Simulation summary

Crystal	Space group	Case	Theory	Remark	Result
Ti3Ir2Ge3 (titanium iridium germanide)	P-62m	neutral germanium-site vacancy, calculated in a cell of 24 atoms	MS0	doubtful: the cell isn't fully relaxed	DOS near EF (about ±0.4 eV) 0.610 states/eV per atom
intermetallic UNi4Al	F-43m	neutral uranium-on-nickel antisite, supercell size: 24 atoms, reference: pure elements	PBEsol	-	formation energy 1.70 eV